Computed values

Crystal, Symmetry, System, Theory, Result
Sc₆SiS₅, "C2/m, #12", "Ge-for-Si substitution (Ge_Si), 1 in 4", LDA, D(E) averaged from about 0.4 eV below to about 0.4 eV above E_F 0.449 states/eV per atom
RuB(110), "I4₁md, #109", 6.0 Å film, r2SCAN, average nearest-neighbor distance 1.921 Å; film thickness (nucleus to nucleus) 4.848 Å; shortest interatomic distance 1.735 Å